DFT results

crystal  case  theory  minimum Ru–Al bond length [Å]  d_max(Ru–Al) [Å]  shortest Ru–Ru bond [Å]  largest bond length d(Ru–Ru) [Å]
bare RuAl(110)  surface Ru atom (bonded to 8 Al and 6 Ru; 2.1 Å below the surface's top heavy atom; one of 8 alike)  r²SCAN+rVV10  2.56  2.58  2.96  2.98